Calculated properties

## amorphous InGaZnO4 with a low mass density of 4.75 g cm⁻³, Zn atom (bonded to 3 O at 1.84 to 2.00 Å), defect-free, quenched sample 8
LAK on r²SCAN geometries results
remark: such values missed their lab check; a learned potential made the glass
⁶⁷Zn quadrupole coupling constant (C_Q): 50.8 MHz